Computed values

B2 PdAl in Pm-3m, #221, compare: structure by PBEsol against the same structure relaxed again => relative energy ΔE_PBEsol referenced to the lower-energy structure reported for the trial 40 meV per atom
HfGe2MoTe3O2F16 in C2 by HSE06 hybrid DFT => theoretical E_gap 2.77 eV